{"formula": "methylated amorphous SiO2 (a model of SiOCH), with 2.8 Si-CH3 and 1.4 OH per nm²", "case": "(diethylamino)trimethylsilane adsorbed, 1.45 nm² cell", "xc": "transition-state theory on r2SCAN+rVV10", "remark": "not checked against measurements; one patch of a glass that a learned potential made; the slab may have a lower form", "Arrhenius activation energy for molecular desorption (250 °C) [eV]": 0.79, "log10 of the frequency factor for molecular desorption in s⁻¹ at 250 °C": 18.8, "log10[k_des,mol (s⁻¹)] at 150 °C": 9.4, "log10[k_des,mol (s⁻¹)] at 250 °C": 11.3, "log10[k_des,mol (s⁻¹)] at 350 °C": 12.5}